Simulation summary

We ran GGA-PBE on chromium nickel silicide (Cr2NiSi6) (C222) and found that its formation energy is -0.16 eV per atom.